* Si2N2O in Cmc21, B on Si's site, charge 0, spin 1/2, about C1 symmetry, nucleus: O with 1 B at 1.45 Å and 1 Si at 1.62 Å, 2.45 Å from the atom with the most spin: HSE principal ¹⁷O hyperfine value (smallest in size) -10.5 MHz, principal ¹⁷O hyperfine value (middle in size) -10.7 MHz, principal ¹⁷O hyperfine value (largest in size) -33.1 MHz, core-polarization part of the isotropic ¹⁷O hyperfine coupling 5.91 MHz
* OH-terminated α-cristobalite SiO2(101) bearing 4.9 single Si–OH groups per square nanometer, Hf atom (in C10H25HfN2O; bonded to O and 2 N, and to 2 O of the surface) of the adsorbed product of the step O-Hf(NEtMe)3* + tBuOH → O-Hf(NEtMe)2(OtBu)* + HNEtMe (earlier: Hf(NEtMe)4 binds at O-H and loses NEtMe as HNEtMe), coverage 0.61 per nm²: PBEsol ΔSCF on r2SCAN+rVV10 geometries (remark: its lab check passed, but had no case like this; its calibration, in a metal, may not carry over; the product may have lower forms; less sure for a transition metal in a compound) core-level Hf 4f7/2 binding energy (from the vacuum level of the adsorbate-free surface, calibrated to one measured line) 20.79 eV
* gaseous TaO(OMe)2, name: dimethoxooxotantalum: ωB97M-V//ωB97X-D3(BJ) Ta 5d share of the orbital emptied by vertical ionization 56 %, Ta 6s share of the orbital emptied by vertical ionization 36 %, O 2p share of the orbital emptied by vertical ionization 4 %, share of the orbital emptied by vertical ionization that lies outside the free atoms' occupied shells 4 %, root-mean-square radius of the orbital emptied by vertical ionization 1.5 Å
* elementary step CCCCC* + * → CCCC* + C* on Rh(111): rev-vdW-DF2 (remark: not checked against measurements) reaction energy (each species adsorbed separately) -0.23 eV
* MoOI4 surface species on tetragonal MoSi2(110) with Mo and Si in the outermost layer: RPBE//rev-vdW-DF2 (remark: the same calculation in rev-vdW-DF2 missed its lab check on binding energies) harmonic free energy of adsorption at 10 Pa (200 °C) -2.54 eV, harmonic free energy of adsorption at 10 Pa (300 °C) -2.23 eV, harmonic free energy of adsorption at 10 Pa (400 °C) -1.92 eV
* cleavage of the Si-N bond in Si(NHSiH3)2(OH)-NHSiH3 (Si3N4 cluster model) by aqueous HF in the presence of HCl, 3 further explicit waters, etchant at 1 mol/L, its parts already together, associative path: ωB97M-V/C-PCM//B3LYP-D4 (remark: this method missed its lab check) Gibbs energy of the reactant complex relative to the separated reactants (25 °C) -7.8 kJ/mol, Gibbs energy of the first transition state relative to the separated reactants (Si-F forms and 2 H transfers, 25 °C) 36.2 kJ/mol, Gibbs energy of the first intermediate relative to the separated reactants (adduct, 25 °C) -13.2 kJ/mol, Gibbs energy of the second intermediate relative to the separated reactants (adduct, 25 °C) -45.8 kJ/mol, Gibbs energy of the third transition state relative to the separated reactants (Si-N breaks, 25 °C) -33.4 kJ/mol, Gibbs energy of the product complex relative to the separated reactants (25 °C) -72.0 kJ/mol
* a-InGaZnO4 at a low density of 5.24 g/cm³, In atom (with a share of the trapped electrons; neighbours O at 2.17, 2.23, 2.25 and 2.35 Å; nearest metal Ga at 2.70 Å; 1.94 Å from the defect) at an O vacancy (charge 0; the missing O was bonded to 1 In, 1 Ga and 1 Zn; nearest metals Ga at 1.5 Å, In at 1.9 Å, Zn at 3.0 Å, Zn at 3.4 Å and Zn at 3.7 Å): r²SCAN (remark: a learned potential made the glass) gain of s electrons in the atom's sphere (relative to the same atom without the defect) 0.10
* the reaction Ni(Cp)* → Ni* + (Cp)* on Al/Ni-terminated NiAl(110) precovered with 12.8 Al per nm², 0.94 nm² cell: r2SCAN+rVV10//rev-vdW-DF2 (remark: the same calculation in rev-vdW-DF2 missed its lab check on clean surfaces' barriers; the barrier may be too high, as the path starts above the reactants' lowest state; the saddle is mainly another motion than the bond's breaking) activation barrier from the adsorbed reactant 1.25 eV
* an adatom of In on free-standing monolayer InSe: rev-vdW-DF2 (remark: depends on the cell's size; such values missed their lab check) transition level above valence band (0/-1) 2.25 eV, transition level below conduction band (0/-1) -0.79 eV, transition level relative to the vacuum level (0/-1) -3.91 eV
* self-trapped hole center in the peroxide configuration (q = +2) in amorphous In-Ga-Zn oxide (1:2:1 cation ratio), on atoms within a few Å of an O site at the top of the valence band, originally bonded to Zn at 1.89 Å, Zn at 1.92 Å, Zn at 1.94 Å: DD-PBE0 (remark: a learned potential made the glass; not checked against measurements, and a related check on crystals missed; a single hole may be bound too weakly; one site in one model; includes a lasting rearrangement of the glass) transition level below conduction band (+2/+1) 1.87 eV, transition level above valence band (+2/+1) 2.01 eV
* gas-phase dissociation CoMe2⁻ → CoMe⁻ + CH3: ωB97M-V//ωB97X-D3(BJ) (remark: not checked against measurements; a ground state's spin is unsure) dissociation energy at 0 K 2.99 eV
* Mo(110) with half a monolayer of O adsorbed at three-fold hollows in a (2×1) pattern, O atom (in C5MoO5; bonded to C, and to Mo of the surface; O-C 1.18 Å, O-surface Mo 2.46 Å) of reacted Mo(CO)6 (split into C5MoO5 (on Mo and O) and CO (on Mo)), coverage 0.89 per nm²: RPBE ΔSCF on r2SCAN+rVV10 geometries (remark: not checked against measurements; other products may be lower) core-level O 1s binding-energy shift (relative to O bonded to C in gaseous hexacarbonylmolybdenum, after adding the adsorbate-free surface's work function) -2.80 eV
* supported cluster of 3 ruthenium atoms on bare β-Mo2N(001), lowest form found, unreacted with the surface: r2SCAN+rVV10 (remark: this method missed its lab check; rests on an intact structure that is metastable against reacting with the surface; the slab's magnetism may be an artefact) binding energy per atom against isolated adatoms (positive if bound) 0.15 eV, energy to detach one atom as an isolated adatom 0.61 eV, energy per atom relative to the bulk metal 1.47 eV, binding energy per atom against free atoms (positive if bound) 5.20 eV
* hydroxylated monoclinic HfO2(-111), with 2.3 terminal OH and 2.3 bridging OH per nm², surface O atom (bonded to Hf, and to Hf of the adsorbate; 0.3 Å above the adsorbate-free surface's top heavy atom) beside the adsorbed product of the step O-H* + O-Hf(NMe2)3* → (O)2Hf(NMe2)2* + HNMe2 (earlier: Hf(NMe2)4 binds at O-H and loses NMe2 as HNMe2), coverage 0.76 per nm²: r2SCAN on r2SCAN+rVV10 geometries (remark: the product may have lower forms) Bader charge of O (ground state) -1.22 e, Bader charge of O (with the core hole, counting its charge) -0.73 e
* Ni/Si-terminated NiSi(111) with adsorbed SiH2CH3: optB88-vdW//rev-vdW-DF2 (remark: the same calculation in rev-vdW-DF2 missed its lab check) formation energy (against CH4(g), SiH4(g) and H2(g)) -0.75 eV
* gas-phase reaction CH3CH(CH3)CH3 → CH3CHCH3 + CH3: r2SCAN+rVV10//PBE0-D3(BJ) reaction enthalpy at 298 K 329.4 kJ/mol
* In-Ga-Zn oxide (amorphous, 3:1:1 metal atomic ratio), O atom (bonded to 3 In and 1 Ga; 3.12 Å from the defect) at interstitial H (charge -1; as a hydroxyl; nearest metals In at 2.5 Å, In at 2.6 Å, In at 2.7 Å, Zn at 2.8 Å and In at 2.8 Å): HSE06 on r2SCAN geometries (remark: such values missed their lab check; a learned potential made the glass; metals trap two of the electrons, and in HSE06 such forms are almost never as stable as charge +1; includes a lasting rearrangement of the glass) quadrupole coupling C_Q of ¹⁷O 2.15 MHz
* isolated Se⁰–Rh⁰ atom pair, lowest electronic state found, head-on collision, by centre-of-mass energy: scalar-relativistic r2SCAN (remark: not checked against measurements) distance of closest approach (at 1000 eV) 0.636 Å, distance of closest approach (at 3000 eV) 0.4592 Å
* N vacancy near the interface of SiO2 on the polar faces of GaN, 1.3 Å into the GaN from interface 1, the Ga face, (0001), of GaN against SiO2, at a site bonded to 4 Ga: HSE (remark: one site in one model; the defect moves or rebonds away from this site) net spin moment (charge state +3) 0.00 μB, shortest distance across the vacancy, Ga-Ga (charge state +3) 3.10 Å
* bare Si(100), with buckled dimers (p(2×2)), C atom (bonded to 3 H and O; one of 4 alike) of intact adsorbed Ti(OMe)4, coverage 0.85 per nm²: HSE06 ΔSCF on r2SCAN+rVV10 geometries (remark: its lab check passed, but had no case like this; less sure, as electrons probably drifted into a level that the hole pulls down) core-level C 1s binding energy (from the vacuum level of the adsorbate-free surface, calibrated to one measured line) 291.91 eV
* anatase TiO2 in I41/amd, Cu on Ti's site, charge +2, spin 5/2, about Cs symmetry, nucleus: Ti with 6 O at 1.83 to 2.32 Å, 3.33 Å from the atom with the most spin: HSE (remark: a lower, rearranged state exists) net spin on the atom (in its Voronoi cell) -0.037 electrons, net s spin on the atom (in its PAW sphere) -0.002 electrons, net p spin on the atom (in its PAW sphere) -0.005 electrons, net d spin on the atom (in its PAW sphere) -0.035 electrons
* bare TiN(100), reaction [C4H3S]* + Ru(EtCp)2 → EtCp* + [C4H3S]Ru(EtCp)* (Ru(EtCp)2 = bis(ethylcyclopentadienyl)ruthenium) at a full inhibitor layer of thiophene (bound by thiophene → C4H3S* + ½ H2; 3.9 per nm²), less one molecule per cell,, 1.78 nm² cell: optB88-vdW//r2SCAN+rVV10 (remark: not checked against measurements; from a constrained structure, not a true saddle) transition-state energy (relative to the separated reactants) 2.48 eV, activation barrier (from the adsorbed state) 3.82 eV
* hydroxylated MgO(111) surface with 13.1 bridging OH groups per nm², N atom (in C6H6N; bonded to H and C, and to 3 Mg of the surface; donating 2 H bonds to O) of the adsorbed product of the step OH* + aniline → NHPh* + H2O, coverage 1.09 per nm²: r2SCAN ΔSCF on r2SCAN+rVV10 geometries (remark: not checked against measurements; the product may have lower forms) core-level N 1s binding-energy shift (relative to N bonded to 2 H and C in gaseous aniline) -5.19 eV, initial-state part of the N 1s shift (relative to N bonded to 2 H and C in gaseous aniline) -3.33 eV, final-state (screening) part of the N 1s shift (relative to N bonded to 2 H and C in gaseous aniline) -1.86 eV
* beta-Si3N4, Pt_{Si}, net spin 1 μB at charge -1 and 0 μB at charge -2: DD-r2SCAN (remark: the spin is unsure) transition level above valence band (-1/-2) 3.79 eV, transition level below conduction band (-1/-2) 3.16 eV